Computed values

r²SCAN gives Ga₂ZnRu₂ in P4/mbm, tetragonal an imaginary part of the interband dielectric function at 3 eV of 12 and an imaginary part of the interband dielectric function at 5 eV of 8.2. r²SCAN gives Pd₄MgSc₃ in R3̄m, rhombohedral an imaginary part of the interband dielectric function at 0.5 eV of 77, an imaginary part of the interband dielectric function at 0.75 eV of 30, an imaginary part of the interband dielectric function at 1 eV of 13, an imaginary part of the interband dielectric function at 1.25 eV of 7.7, an imaginary part of the interband dielectric function at 1.5 eV of 6.0 and an imaginary part of the interband dielectric function at 2 eV of 4.9. r²SCAN gives Ni₅Pr in P6/mmm, hexagonal an imaginary part of the interband dielectric function at 3 eV of 11 and an imaginary part of the interband dielectric function at 5 eV of 7.0. r²SCAN predicts that Ga₃NiMg₃Ge₂ in P6̄2m, hexagonal has an imaginary part of the interband dielectric function at 3 eV of 23 and an imaginary part of the interband dielectric function at 5 eV of 7.4. r²SCAN gives RuNiP₆ in C2/m, monoclinic an imaginary part of the interband dielectric function at 0.5 eV of 9.0, an imaginary part of the interband dielectric function at 0.75 eV of 5.6, an imaginary part of the interband dielectric function at 1 eV of 5.2, an imaginary part of the interband dielectric function at 1.25 eV of 6.7, an imaginary part of the interband dielectric function at 1.5 eV of 8.7 and an imaginary part of the interband dielectric function at 2 eV of 15. r²SCAN predicts that Rh₃Zr₂Hf₃ in Immm, orthorhombic has an imaginary part of the interband dielectric function at 3 eV of 14 and an imaginary part of the interband dielectric function at 5 eV of 11. r²SCAN gives delta-TiU₂ an imaginary part of the interband dielectric function at 3 eV of 24 and an imaginary part of the interband dielectric function at 5 eV of 15. r²SCAN gives Au7Zn2Al2 in Imm2 an imaginary part of the interband dielectric function at 3 eV of 7.7 and an imaginary part of the interband dielectric function at 5 eV of 4.0. r²SCAN gives Ca2Pd4CuAs3 in P-4m2 an imaginary part of the interband dielectric function at 3 eV of 7.4 and an imaginary part of the interband dielectric function at 5 eV of 5.6. r²SCAN predicts that Y2MgRuC in P4/mmm has an imaginary part of the interband dielectric function at 0.5 eV of 18, an imaginary part of the interband dielectric function at 0.75 eV of 27, an imaginary part of the interband dielectric function at 1 eV of 24, an imaginary part of the interband dielectric function at 1.25 eV of 19, an imaginary part of the interband dielectric function at 1.5 eV of 22 and an imaginary part of the interband dielectric function at 2 eV of 20. r²SCAN gives Al₃ZnLa₂ in Fmmm, orthorhombic an imaginary part of the interband dielectric function at 3 eV of 12 and an imaginary part of the interband dielectric function at 5 eV of 8.9. r²SCAN gives Y2RhIr3 in R-3m an imaginary part of the interband dielectric function at 0.5 eV of 82, an imaginary part of the interband dielectric function at 0.75 eV of 73, an imaginary part of the interband dielectric function at 1 eV of 62, an imaginary part of the interband dielectric function at 1.25 eV of 50, an imaginary part of the interband dielectric function at 1.5 eV of 43 and an imaginary part of the interband dielectric function at 2 eV of 36. r²SCAN gives IrNi₄Fe in Cmmm, orthorhombic an imaginary part of the interband dielectric function at 0.5 eV of 93, an imaginary part of the interband dielectric function at 0.75 eV of 86, an imaginary part of the interband dielectric function at 1 eV of 64, an imaginary part of the interband dielectric function at 1.25 eV of 48, an imaginary part of the interband dielectric function at 1.5 eV of 37 and an imaginary part of the interband dielectric function at 2 eV of 28. r²SCAN gives AlTmSi in Cmcm, orthorhombic an imaginary part of the interband dielectric function at 3 eV of 21 and an imaginary part of the interband dielectric function at 5 eV of 10. r²SCAN predicts that Ir₆CoMn in P4/mmm, tetragonal has an imaginary part of the interband dielectric function at 0.5 eV of 167, an imaginary part of the interband dielectric function at 0.75 eV of 106, an imaginary part of the interband dielectric function at 1 eV of 73, an imaginary part of the interband dielectric function at 1.25 eV of 57, an imaginary part of the interband dielectric function at 1.5 eV of 47 and an imaginary part of the interband dielectric function at 2 eV of 39. r²SCAN predicts that ErCu4Al8 in I4/mmm has an imaginary part of the interband dielectric function at 0.5 eV of 79, an imaginary part of the interband dielectric function at 0.75 eV of 77, an imaginary part of the interband dielectric function at 1 eV of 55, an imaginary part of the interband dielectric function at 1.25 eV of 51, an imaginary part of the interband dielectric function at 1.5 eV of 41 and an imaginary part of the interband dielectric function at 2 eV of 34. r²SCAN gives ZnPt₃Ca₃ in Cmcm, orthorhombic an imaginary part of the interband dielectric function at 0.5 eV of 48, an imaginary part of the interband dielectric function at 0.75 eV of 33, an imaginary part of the interband dielectric function at 1 eV of 36, an imaginary part of the interband dielectric function at 1.25 eV of 22, an imaginary part of the interband dielectric function at 1.5 eV of 14 and an imaginary part of the interband dielectric function at 2 eV of 12. r²SCAN predicts that Cu₄Pt₂Pd₃ in C2/m, monoclinic has an imaginary part of the interband dielectric function at 3 eV of 11 and an imaginary part of the interband dielectric function at 5 eV of 5.1. r²SCAN gives ZnPd₅Sc₃ in P6₃/mcm, hexagonal an imaginary part of the interband dielectric function at 0.5 eV of 93, an imaginary part of the interband dielectric function at 0.75 eV of 49, an imaginary part of the interband dielectric function at 1 eV of 27, an imaginary part of the interband dielectric function at 1.25 eV of 15, an imaginary part of the interband dielectric function at 1.5 eV of 11 and an imaginary part of the interband dielectric function at 2 eV of 11. r²SCAN gives Mg2Ni2RhZn5 in P4/mbm an imaginary part of the interband dielectric function at 0.5 eV of 78, an imaginary part of the interband dielectric function at 0.75 eV of 37, an imaginary part of the interband dielectric function at 1 eV of 20, an imaginary part of the interband dielectric function at 1.25 eV of 17, an imaginary part of the interband dielectric function at 1.5 eV of 15 and an imaginary part of the interband dielectric function at 2 eV of 17. r²SCAN predicts that Sn₅La₄Si₂ in P2/m, monoclinic has an imaginary part of the interband dielectric function at 0.5 eV of 87, an imaginary part of the interband dielectric function at 0.75 eV of 53, an imaginary part of the interband dielectric function at 1 eV of 40, an imaginary part of the interband dielectric function at 1.25 eV of 30, an imaginary part of the interband dielectric function at 1.5 eV of 24 and an imaginary part of the interband dielectric function at 2 eV of 18. r²SCAN predicts that Ga₂ZnRh₅Y₂ in P4/mbm, tetragonal has an imaginary part of the interband dielectric function at 3 eV of 11 and an imaginary part of the interband dielectric function at 5 eV of 8.9. r²SCAN gives AlFeMn in I4mm, tetragonal an imaginary part of the interband dielectric function at 0.5 eV of 26, an imaginary part of the interband dielectric function at 0.75 eV of 28, an imaginary part of the interband dielectric function at 1 eV of 22, an imaginary part of the interband dielectric function at 1.25 eV of 16, an imaginary part of the interband dielectric function at 1.5 eV of 15 and an imaginary part of the interband dielectric function at 2 eV of 16. r²SCAN predicts that AgCu₇ in Pmmm, orthorhombic has an imaginary part of the interband dielectric function at 0.5 eV of 16, an imaginary part of the interband dielectric function at 0.75 eV of 4.0, an imaginary part of the interband dielectric function at 1 eV of 1.6, an imaginary part of the interband dielectric function at 1.25 eV of 0.77, an imaginary part of the interband dielectric function at 1.5 eV of 0.48 and an imaginary part of the interband dielectric function at 2 eV of 6.9.